[DFT-r2SCAN] Pd2Pt5B2 in P-1: D(E_F) = 0.54 per eV per atom
[DFT-r2SCAN] Sr2ScPd7P3 in I-4m2: D(E_F) = 0.35 per eV per atom
[DFT-r2SCAN] MnNi2Cu in P4/mmm: D(E_F) = 0.72 per eV per atom
[r2SCAN+rVV10] NbTeSe in R3m: D(E_F) = 0.40 per eV per atom
[DFT-r2SCAN] HfZrNi4In2 in P-6m2: D(E_F) = 0.60 per eV per atom
[DFT-r2SCAN] YSc3Ni4 in R-3m: D(E_F) = 0.64 per eV per atom
[DFT-r2SCAN] Co2ZnGe2 in Pmma: D(E_F) = 0.33 per eV per atom
[DFT-r2SCAN] Zr6In2H in Fm-3m: D(E_F) = 0.43 per eV per atom
[DFT-r2SCAN] Nb3MoRu in Cmcm: D(E_F) = 0.43 per eV per atom
[DFT-r2SCAN] Mg2Pd3Ga in Cmmm: D(E_F) = 0.38 per eV per atom
[DFT-r2SCAN] RhIrAsO6 in P-31c: D(E_F) = 0.35 per eV per atom
[DFT-r2SCAN] CaPt3Ga4 in P4/mmm: D(E_F) = 0.42 per eV per atom
[DFT-r2SCAN] V6RhSn in Pm-3: D(E_F) = 0.89 per eV per atom
[DFT-r2SCAN] Sc2Ga3Sn3 in Pmmm: D(E_F) = 0.42 per eV per atom
[DFT-r2SCAN] Ti3Ta3Sn2 in R32: D(E_F) = 1.24 per eV per atom
[r2SCAN+rVV10] Ba4Pd2Bi5 in P2/m: D(E_F) = 0.42 per eV per atom
[DFT-r2SCAN] Ca2MgZn16 in R3m: D(E_F) = 0.32 per eV per atom
[DFT-r2SCAN] MgTi4 in Immm: D(E_F) = 0.76 per eV per atom
[DFT-r2SCAN] LaMn6GaGe5 in Amm2: D(E_F) = 0.35 per eV per atom
[DFT-r2SCAN] Mn2Pd3Ag in P4/mmm: D(E_F) = 0.25 per eV per atom
[DFT-r2SCAN] NdRh3C in Pm-3m: D(E_F) = 0.13 per eV per atom
[DFT-r2SCAN] SrMgAu2Al2 in P-3m1: D(E_F) = 0.29 per eV per atom
[DFT-r2SCAN] BiCu6S6 in Cm: D(E_F) = 0.58 per eV per atom
[DFT-r2SCAN] Zr4InPN2 in P-6m2: D(E_F) = 0.29 per eV per atom